According to LAK on r2SCAN geometries, a Ga atom (bonded to 5 O; 2.94 Å from the defect) at interstitial H (charge -1; as H on metal; nearest metals Ga at 1.5 Å, Ga at 2.9 Å, Ga at 2.9 Å, Ga at 3.0 Å and Ga at 3.3 Å) in am-Ga2O3 (remark: such values missed their lab check; a learned potential made the glass; usually not the lowest form at this charge; the sign means little, as η is near 1) has a NQCC C_Q for Ga-71 of -12.6 MHz.
At the DFT (r2SCAN) level, a Ga atom (bonded to 4 O; 3.00 Å from the defect) at an O vacancy holding one H (charge +1; as H on metal; the missing O was bonded to 2 Ga and 1 Zn; nearest metals Ga at 1.9 Å, Zn at 2.4 Å, Ga at 2.9 Å, Ga at 3.0 Å and In at 3.5 Å) in am-InGaZnO4 (remark: such values missed their lab check; a learned potential made the glass) shows a NQCC C_Q for Ga-71 of 13.3 MHz and an EFG asymmetry parameter η of 0.42.
At the r2SCAN with semicore states level, a Ga atom (bonded to 5 O at 1.90 to 2.16 Å) in amorphous mixed oxide of indium, gallium and zinc in the atomic proportions 3:1:2 (defect-free quenched configuration #2) (remark: such values missed their lab check; a learned potential made the glass) shows a NQCC C_Q for Ga-71 of -14.2 MHz.
According to DFT (r2SCAN), a Ga atom (bonded to 5 O; to 4 O without the defect; 2.45 Å from the defect) at interstitial H (charge -1; as a hydroxyl; nearest metals Zn at 2.3 Å, Ga at 2.4 Å, Ga at 2.4 Å, In at 2.8 Å and In at 3.2 Å) in amorphous mixed oxide of indium, gallium and zinc in the atomic proportions 1:3:2 (remark: such values missed their lab check; a learned potential made the glass; metals trap two of the electrons, and in HSE06 such forms are almost never as stable as charge +1; includes a lasting rearrangement of the glass; the sign means little, as η is near 1) has a NQCC C_Q for Ga-71 of -15.5 MHz and an EFG asymmetry parameter η of 0.97.
At the LAK on r2SCAN geometries level, a Ga atom (bonded to 6 O at 1.97 to 2.05 Å) in amorphous In-Ga-Zn oxide (In:Ga:Zn = 10:1:1) (defect-free, quenched sample 3) (remark: such values missed their lab check; a learned potential made the glass) shows a NQCC C_Q for Ga-71 of -11.2 MHz.
At the r2SCAN with semicore states level, a Ga atom (bonded to 4 O at 1.80 to 1.89 Å) (the lower in coupling of 2 such) in amorphous mixed oxide of indium, gallium and zinc in the atomic proportions 2:2:1 (defect-free quenched configuration #2) (remark: such values missed their lab check; a learned potential made the glass) shows a NQCC C_Q for Ga-71 of -26.4 MHz.
At the HSE06 on r2SCAN geometries level, a Ga atom (bonded to 4 O at 1.83 to 1.90 Å) (the lower in coupling of 2 such) in amorphous mixed oxide of indium, gallium and zinc in the atomic proportions 2:1:1 (defect-free quenched configuration #7) (remark: such values missed their lab check; a learned potential made the glass) shows a NQCC C_Q for Ga-71 of 19.1 MHz.
At the HSE06 on r2SCAN geometries level, a Ga atom (bonded to 4 O; 3.38 Å from the defect) at interstitial H (charge +1; as a hydroxyl; nearest metals Ga at 2.4 Å, Ga at 2.7 Å, In at 2.8 Å, Ga at 3.1 Å and Ga at 3.4 Å) in amorphous mixed oxide of indium, gallium and zinc in the atomic proportions 3:2:1 (remark: such values missed their lab check; a learned potential made the glass) shows a NQCC C_Q for Ga-71 of 15.2 MHz.
According to LAK on r2SCAN geometries, a Ga atom (bonded to 4 O; 3.56 Å from the defect) at interstitial H (charge -1; as a hydroxyl; nearest metals Ga at 2.4 Å, In at 2.6 Å, Ga at 2.9 Å, Ga at 3.0 Å and Ga at 3.1 Å) in amorphous In-Ga oxide (In:Ga = 1:1) (remark: such values missed their lab check; a learned potential made the glass; metals trap two of the electrons, and in HSE06 such forms are almost never as stable as charge +1; includes a lasting rearrangement of the glass) has a NQCC C_Q for Ga-71 of 16.1 MHz.